DFT results

[SevenNet-0 (machine-learned potential)] orthorhombic HgMnCu4Ge2Te8 (Amm2): compression modulus = 50 GPa
[DSH] trigonal TiHf2SiC4 (P3m1): theoretical largest eigenvalue gap in the neighborhood of the Fermi level = 1.561 eV, theoretical occupied-unoccupied gap = 1.561 eV
[PBEsol] orthorhombic ZnPd5Pt4 (110) surface (Pmmm), 4.5-Å-thick slab: work function = 5.4 eV
[HISS] Nb2CN (P3m1), neutral C vacancy (site 2 of 2), 32-atom cell: N(E) within ~0.4 eV of EF = 0.308 states/eV per atom